Within the study of a defect (r2SCAN+rVV10, against HSE06's band edges, with one trapped carrier's self-interaction removed), Li at the Mg position (LiMg) in orthorhombic Mg₂Cd₂TeS₃ in Pmn2₁ is found to have a defect formation energy E_f (EF at midgap, most favorable chemical potentials) of 0.31 eV.